DFT results

* Pd₄Mg₂Y₃ (space group C2/m, no. 12): r²SCAN unscreened Drude plasma frequency ħω_p 3.52 eV, lowest principal unscreened plasma frequency 2.52 eV, lowest plasmon frequency 9.26 eV, quasi-static Q_LSPR (−ε_1/ε_2) at 633 nm 0.48, opaque-surface solar absorptance α_sol 38 %, visible transmittance T_vis at a film thickness of 10 nm 39 %
* Ru₄ScGe₃ (space group I4/mmm, no. 139): r²SCAN unscreened Drude plasma frequency ħω_p 4.60 eV, lowest principal unscreened plasma frequency 4.09 eV, lowest plasmon frequency 20.73 eV, opaque-surface solar absorptance α_sol 52 %, visible transmittance T_vis at a film thickness of 10 nm 23 %, width of the energy range where the principal components of Re ε differ in sign 0.00 eV